Computed values

TASK run on Zn3Pb3Se5Te (P3m1) finished: calculated lowest direct bandgap = 1.856 eV
PBEsol run on zirconium cobalt boride ZrCo3B (Pm-3m), lattice parameters set to ZrRh3B values finished: density of states within about 0.2 eV of the Fermi energy = 0.439 states/eV per atom, maximum spin magnetic moment on a single atom = 0.000 Bohr magnetons
BEEF-vdW run on scandium zirconium nitride Sc2Zr3N4 (P-3m1) finished: atomic volume = 13.3 Å^3/atom
LDA run on AgBC4N4 (P-43m), uniaxially strained by -3% along [001] finished: calculated lowest direct bandgap = 4.271 eV
SOGGA run on Sn3GeS4 (Pm) (remark: doubtful: it includes the strain energy of another functional's geometry) finished: formation energy = -0.43 eV per atom
LDA run on RhPdZnGa (P4mm) finished: formation energy = -0.63 eV per atom
PBEsol run on calcium cadmium zinc sulfide CaCdZnS3 (Cm) finished: calculated band-gap energy = 2.05 eV
LDA run on Al3P2As (I-4m2), ε_biax = +2% in the (001) plane finished: atomic volume = 21.2 Å^3/atom
r2SCAN run on ScZrSi2P2 (P4mm) (remark: without LO-TO splitting) finished: top zone-centre optical mode = 334 cm⁻¹
HSE06 run on TiMoGeSi3 (C2) finished: density of states within about 0.2 eV of the Fermi energy = 0.240 states/eV per atom
PET-OMat-S (machine-learned potential) run on magnesium cobalt platinum antimonide Mg4CoPt3Sb4 (P-43m) finished: formation energy = -0.58 eV per atom
PBEsol run on thallium silver telluride TlAgTe (P-6m2) finished: K_0 = 37 GPa
PBEsol+D3(BJ) run on B1 CdS, +4.5% uniaxial deformation along [001], cell otherwise fixed finished: minimum optical phonon frequency ω_min at the Γ point (imaginary modes negative) = 53.82 cm⁻¹
r2SCAN run on SrMgAgSn2 (I-4m2), -1.5% uniaxial strain along [001] finished: density of states within about 0.2 eV of the Fermi energy = 0.216 states/eV per atom, E_strain = 1.687 meV/atom, uniaxial stress (tension positive) = -1.260 GPa
rev-vdW-DF2 run on titanium platinum lead silicide Ti4Pt4Pb3Si (Pmm2) (remark: doubtful: it includes the strain energy of another functional's geometry) finished: formation energy = -0.58 eV per atom
LAK run on Ra2CdSeO6 (Fm-3m) finished: calculated band-gap energy = 0.52 eV